Computed values

Within B3LYP-D4/C-PCM, the first transition state in the aqueous cleavage of the B-O bond of B(OH)2-OSi(OH)3 (a cluster model of borosilicate glass) by H3PO4 (4 further explicit waters, etchant at 1 mol/L, associative path; at this point: B-O forms) is found to have a length of the B–O bond to the leaving group of 1.393 Å, an unsigned wavenumber of the imaginary mode of 188 cm⁻¹, an internuclear distance of the nascent B–O bond of 1.985 Å and a ∠(forming bond, bond to LG) of 96 °.